Calculated properties

We ran DFT-r2SCAN on Hf2Zn3Al [P6_3/mmc, #194] and found that its enthalpy of formation is -0.36 eV atom⁻¹.
We ran DFT-r2SCAN on Au5In [C2/m] and found that its closest Au–In contact distance is 2.91 angstrom and its minimum Au–Au interatomic distance is 2.92 angstrom.